Calculated properties

compound  symmetry  case  functional  remark  result
C₆Si₃Ti₂V  No. 156  under uniaxial strain of +2% in the [112̄0] direction  DFT (PBEsol)  -  density of states N(E) averaged over approximately E_F ± 0.4 eV 0.317 states/eV per atom; E(ε) − E(0) 3.985 meV/atom; uniaxial stress σ (positive in tension) 5.604 GPa
AsLiSSe  No. 8  -  r2SCAN meta-GGA  -  formation energy per atom -0.69 eV/atom
SnGe4S3Te2  R3m  +1.6% biaxial strain in the (0001) plane  DFT (PBEsol)  -  volume per atom 23.2 Å^3/atom
intermetallic WCrNi  No. 74  -  PET-OMat-S (machine-learned potential)  -  G_H 109.0 GPa; polycrystalline Young's modulus (Hill) 285.8 GPa; VRH Poisson's ratio 0.310; v_L (polycrystal) 5.545 km/s; aggregate shear-wave velocity V_S 2.907 km/s; Debye characteristic temperature from elastic data 415.6 K
As₂GeLa₆  No. 38  -  SevenNet-0 (machine-learned potential)  without LO-TO splitting  top zone-centre optical mode 149 cm-1
cesium tin oxide (Cs₄SnO₄)  No. 12  -  DFT (PBEsol)  -  formation energy per atom -1.36 eV/atom
BGa₂N₄Sc  No. 160  lattice parameters set to ScAl₂BN₄ values  rev-vdW-DF2  -  calculated energy band gap 2.60 eV
sodium lanthanum titanate  No. 146  -  r2SCAN meta-GGA  -  hole eff. mass (directional harmonic avg.) 2.476 m_e